Computed values

r²SCAN gives tetragonal Co2 Sc1 Ti2 [P4/mbm, No. 127] an average net Bader charge per Sc atom of 1.24 e, an average net Bader charge per Ti atom of 1.12 e and an average net Bader charge per Co atom of -1.75 e.
r²SCAN predicts that Ni2Al [Pnma] has an average net Bader charge per Ni atom of -0.98 e and an average net Bader charge per Al atom of 1.97 e.
r2SCAN+rVV10 gives rhombohedral Al4 Cd1 S1 Sb4 [R3m, No. 160] an average net Bader charge per Cd atom of 0.75 e, an average net Bader charge per Al atom of 1.86 e, an average net Bader charge per Sb atom of -1.75 e and an average net Bader charge per S atom of -1.21 e.
r2SCAN+rVV10 predicts that La2SnBi5 [Cmmm] has an average net Bader charge per La atom of 1.44 e, an average net Bader charge per Sn atom of -0.37 e and an average net Bader charge per Bi atom of -0.50 e.
r²SCAN predicts that tetragonal Ru3 Ti1 Zr2 [P4/mmm, No. 123] has an average net Bader charge per Zr atom of 1.54 e, an average net Bader charge per Ti atom of 1.45 e and an average net Bader charge per Ru atom of -1.51 e.
r²SCAN predicts that tetragonal Hf3 Rh2 Ti1 [P4mm, No. 99] has an average net Bader charge per Hf atom of 0.83 e, an average net Bader charge per Ti atom of 0.99 e and an average net Bader charge per Rh atom of -1.61 e.
r2SCAN+rVV10 gives monoclinic Ir1 Se4 W1 [Cm, No. 8] an average net Bader charge per Ir atom of 0.14 e, an average net Bader charge per W atom of 1.38 e and an average net Bader charge per Se atom of -0.38 e.
r2SCAN+U gives triclinic Mg1 O18 Sr6 W4 [P1, No. 1] an average net Bader charge per Sr atom of 1.64 e, an average net Bader charge per Mg atom of 1.76 e, an average net Bader charge per W atom of 2.90 e and an average net Bader charge per O atom of -1.29 e.
r2SCAN+rVV10 gives monoclinic Cd2 Cl6 Na1 Rb1 [C2/c, No. 15] an average net Bader charge per Rb atom of 0.86 e, an average net Bader charge per Na atom of 0.89 e, an average net Bader charge per Cd atom of 1.18 e and an average net Bader charge per Cl atom of -0.69 e.
r²SCAN gives cubic Al1 Ir1 Sc4 [F-43m, No. 216] an average net Bader charge per Sc atom of 1.24 e, an average net Bader charge per Ir atom of -3.08 e and an average net Bader charge per Al atom of -1.75 e.
r²SCAN predicts that Pd5PtAl2 [Pbam] has an average net Bader charge per Pd atom of -0.52 e, an average net Bader charge per Pt atom of -1.09 e and an average net Bader charge per Al atom of 1.85 e.
r²SCAN predicts that hexagonal Al3 Hf3 Pd2 Pt1 [P-6, No. 174] has an average net Bader charge per Hf atom of 1.68 e, an average net Bader charge per Pd atom of -2.81 e, an average net Bader charge per Pt atom of -3.09 e and an average net Bader charge per Al atom of 1.22 e.
r²SCAN gives tetragonal Ag1 Hf1 Mo1 [P4/nmm, No. 129] an average net Bader charge per Hf atom of 1.30 e, an average net Bader charge per Mo atom of -0.60 e and an average net Bader charge per Ag atom of -0.70 e.
r2SCAN+rVV10 predicts that triclinic C28H34N8O8S2 [P-1, No. 2] has an average net Bader charge per C atom of 0.20 e, an average net Bader charge per H atom of 0.22 e, an average net Bader charge per O atom of -1.35 e, an average net Bader charge per N atom of -1.13 e and an average net Bader charge per S atom of 3.38 e.
r2SCAN+rVV10 predicts that tetragonal Cd2 Hg2 Se5 Zn1 [I-4m2, No. 119] has an average net Bader charge per Hg atom of 0.44 e, an average net Bader charge per Cd atom of 0.80 e, an average net Bader charge per Zn atom of 0.84 e and an average net Bader charge per Se atom of -0.66 e.
r²SCAN gives La7Bi [Fm-3m] an average net Bader charge per La atom of 0.24 e and an average net Bader charge per Bi atom of -1.67 e.
r2SCAN+rVV10 predicts that monoclinic Be2(PO4)(OH)·2H2O [P21/c, No. 14] has an average net Bader charge per Be atom of 1.77 e, an average net Bader charge per H atom of 0.65 e, an average net Bader charge per P atom of 3.90 e and an average net Bader charge per O atom of -1.53 e.
r2SCAN+rVV10 predicts that triclinic Cl8 Li2 Pa1 Pb1 [P-1, No. 2] has an average net Bader charge per Li atom of 0.90 e, an average net Bader charge per Pb atom of 1.36 e, an average net Bader charge per Pa atom of 2.50 e and an average net Bader charge per Cl atom of -0.71 e.
r²SCAN gives NaY(SeO3)2 [Pna21] an average net Bader charge per Na atom of 0.90 e, an average net Bader charge per Y atom of 2.32 e, an average net Bader charge per Se atom of 2.05 e and an average net Bader charge per O atom of -1.22 e.
r2SCAN+rVV10 predicts that trigonal Ag1 Br6 Na1 Ru1 [P-31c, No. 163] has an average net Bader charge per Na atom of 0.86 e, an average net Bader charge per Ag atom of 0.59 e, an average net Bader charge per Ru atom of 1.08 e and an average net Bader charge per Br atom of -0.42 e.
r²SCAN predicts that tetragonal La2 Mn1 N1 Zn1 [P4/mmm, No. 123] has an average net Bader charge per La atom of 1.32 e, an average net Bader charge per Mn atom of 0.22 e, an average net Bader charge per Zn atom of -1.13 e and an average net Bader charge per N atom of -1.74 e.
r²SCAN predicts that orthorhombic Ag1 F5 Pd1 [Immm, No. 71] has an average net Bader charge per Ag atom of 1.18 e, an average net Bader charge per Pd atom of 1.77 e and an average net Bader charge per F atom of -0.59 e.
r²SCAN gives monoclinic Cu4 La3 Ni2 [C2/m, No. 12] an average net Bader charge per La atom of 1.42 e, an average net Bader charge per Ni atom of -0.82 e and an average net Bader charge per Cu atom of -0.66 e.
r²SCAN predicts that tetragonal Au2 Pd9 Zr1 [P4/mmm, No. 123] has an average net Bader charge per Zr atom of 1.84 e, an average net Bader charge per Pd atom of -0.17 e and an average net Bader charge per Au atom of -0.17 e.
r2SCAN+rVV10 predicts that monoclinic H1 S2 V1 [P21/m, No. 11] has an average net Bader charge per V atom of 1.50 e, an average net Bader charge per H atom of 0.10 e and an average net Bader charge per S atom of -0.80 e.
r2SCAN+rVV10 predicts that triclinic C30H26N4S4 [P-1, No. 2] has an average net Bader charge per C atom of 0.10 e, an average net Bader charge per H atom of 0.07 e, an average net Bader charge per N atom of -1.30 e and an average net Bader charge per S atom of 0.06 e.
r²SCAN predicts that orthorhombic sodium yttrium borohydride [Cmcm, No. 63] has an average net Bader charge per Na atom of 0.91 e, an average net Bader charge per Y atom of 2.11 e, an average net Bader charge per B atom of 1.76 e and an average net Bader charge per H atom of -0.63 e.
r²SCAN predicts that orthorhombic Cu1 F5 K1 [Immm, No. 71] has an average net Bader charge per K atom of 0.92 e, an average net Bader charge per Cu atom of 1.81 e and an average net Bader charge per F atom of -0.55 e.
r2SCAN+rVV10 gives triclinic S11 Ta2 Tl4 [P-1, No. 2] an average net Bader charge per Tl atom of 0.67 e, an average net Bader charge per Ta atom of 2.10 e and an average net Bader charge per S atom of -0.62 e.
r²SCAN predicts that cubic Cr1 Mg6 S8 [Fm-3m, No. 225] has an average net Bader charge per Mg atom of 1.71 e, an average net Bader charge per Cr atom of 1.42 e and an average net Bader charge per S atom of -1.46 e.
r2SCAN+rVV10 gives cubic As2 Ba4 Se1 [Fd-3m, No. 227] an average net Bader charge per Ba atom of 1.33 e, an average net Bader charge per As atom of -1.91 e and an average net Bader charge per Se atom of -1.51 e.
r2SCAN+rVV10 gives monoclinic Br8 Cd3 Cs2 [C2/m, No. 12] an average net Bader charge per Cs atom of 0.86 e, an average net Bader charge per Cd atom of 1.10 e and an average net Bader charge per Br atom of -0.63 e.